{"formula": "baddeleyite-type hafnium dioxide", "case": "Lu–Cu defect pair (Lu(Hf)–Cu(i)), charge 0, atom: Cu with 4 O at 1.89 to 2.38 Å, 3 Hf at 2.60 to 2.83 Å and 1 Lu at 2.70 Å, part of the defect", "xc": "HSE06 ΔSCF on r2SCAN geometries", "remark": "such values missed their lab check, which had only other elements", "ΔE_B(Cu 2p) relative to Cu_Hf (q = -3) [eV]": 3.07}